Calculated properties

According to HSE06 on r²SCAN geometries, oxygen interstitial at the 90° Shockley partial in Si in Fd3̄m, cubic (Burgers vector 1/6⟨112⟩, line along ⟨110⟩, glide plane (111), core structure: glide set, with the double-period reconstruction, one defect per 15.4 Å of line) (remark: the same calculation in r2SCAN missed its lab check; may be wrong, to judge by measurements) has a defect–dislocation interaction energy at defect charge q = 0, with attraction counted as positive of 1.07 eV.
According to HSE06 on r²SCAN geometries, beryllium on the gallium sublattice at the As-core 30° Shockley partial dislocation in GaAs (gallium arsenide) in F4̄3m, cubic (Burgers vector 1/6⟨112⟩, line along ⟨110⟩, glide plane (111), core structure: glide set, with its core atoms paired along the line, one defect per 16.0 Å of line) (remark: the same calculation in r2SCAN missed its lab check in Si; includes the potential of a charged line, which depends on the cell) has an Eb to the dislocation (Eb > 0 attractive), EF − E_VBM = 0.12 eV of 0.25 eV and an Eb to the dislocation (Eb > 0 attractive), EF − E_VBM = 0.93 eV of 0.25 eV.
According to dielectric-dependent r²SCAN hybrid on r²SCAN geometries, Cu substituting for Si at the 30° Si-core basal Shockley partial in SiC in P6₃mc, hexagonal (4H polytype, Burgers vector 1/3⟨1-100⟩, line along ⟨11-20⟩, glide plane (0001), core structure: glide set, with its core atoms paired along the line, one defect per 12.3 Å of line) (remark: the same calculation in r2SCAN missed its lab check in Si) has a defect–dislocation binding energy at midgap EF, q = 0 at the core and q = -1 in the bulk, positive for attraction of 2.26 eV.
At the PBEsol level, substitutional Ni on the Ru site at a prismatic ⟨a⟩ edge dislocation in Ru in P6₃/mmc, hexagonal (b = 1/3⟨11-20⟩, line direction [0001], slip plane (11̄00), one defect per 8.5 Å of dislocation line) (remark: the same calculation in r2SCAN missed its lab check in other metals) shows a dislocation binding energy Eb (Eb > 0 means attraction) of 0.70 eV.
According to PBEsol, S on Ir's site at the 1/2⟨110⟩ 60° dislocation in Ir in Fm-3m (Burgers vector 1/2⟨110⟩, line along ⟨110⟩, glide plane (111), one defect per 8.1 Å of line) (remark: the same calculation in r2SCAN missed its lab check in other metals) has a dislocation binding energy Eb (Eb > 0 means attraction) of 1.28 eV.
According to RPBE on PBEsol geometries, Mg_Cu at the 60° 1/2⟨110⟩ dislocation in Cu in Fm3̄m, cubic (1/2⟨110⟩(111) slip system, dislocation line along ⟨110⟩, one defect every 7.6 Å along the dislocation) (remark: the same calculation in r2SCAN missed its lab check) has a dislocation binding energy Eb (Eb > 0 means attraction) of 0.26 eV.
According to r²SCAN on PBEsol geometries, Ag_Mo at the 1/2⟨111⟩ edge dislocation in Mo in Im3̄m, cubic (1/2⟨111⟩(110) slip system, dislocation line along ⟨112⟩, one defect every 7.7 Å along the dislocation) (remark: this method missed its lab check in other metals) has a dislocation binding energy Eb (Eb > 0 means attraction) of 1.02 eV.
According to r2SCAN, silicon on the gallium sublattice at a threading screw dislocation with b = [0001] in GaN (gallium nitride) in P6₃mc, hexagonal (b = [0001], line direction [0001], lowest-energy core found, one defect every 10.4 Å along the line) (remark: this method missed its lab check in Si) has a defect–dislocation interaction energy at defect charge q = +1, with attraction counted as positive of 0.47 eV.
At the RPBE on PBEsol geometries level, Mn on W's site at the 1/2⟨111⟩ edge dislocation in W in Im-3m (Burgers vector 1/2⟨111⟩, line along ⟨112⟩, glide plane (110), one defect per 7.7 Å of line) (remark: the same calculation in r2SCAN missed its lab check) shows a dislocation binding energy Eb (Eb > 0 means attraction) of 1.12 eV.
At the dielectric-dependent r²SCAN hybrid on r²SCAN geometries level, As on Ge's site at the 30° Shockley partial in Ge in Fd-3m (Burgers vector 1/6⟨112⟩, line along ⟨110⟩, glide plane (111), core structure: glide set, with its core atoms paired along the line, one defect per 16.1 Å of line) (remark: the same calculation in r2SCAN missed its lab check in Si; an electronic state is unsure) shows a defect–dislocation interaction energy at defect charge q = +1, with attraction counted as positive of 0.17 eV.